Calculated properties

the gas-phase reaction TiCl3(OEt) → TiCl3(OH) + C2H4 was studied in PBE0-D3(BJ) (remark: not checked against measurements), where its reaction enthalpy change, ΔH_rxn (298 K) equals 95.0 kJ mol⁻¹ and its molar reaction entropy Δ_rS_m at 298 K and 1 bar equals 164 J/(mol K).

the gas-phase reaction Sn(tBu)(NMe2)3 + HF → SnF(NMe2)3 + isobutane was studied in ωB97M-V//PBE0-D3(BJ) (remark: not checked against measurements), where its reaction enthalpy change, ΔH_rxn (298 K) equals -91.2 kJ mol⁻¹, its Gibbs free energy change of the reaction at 298 K and 1 bar equals -102 kJ mol⁻¹, its Gibbs free energy change of the reaction at 500 K and 1 bar equals -110 kJ mol⁻¹ and its Gibbs free energy change of the reaction at 700 K and 1 bar equals -117 kJ mol⁻¹.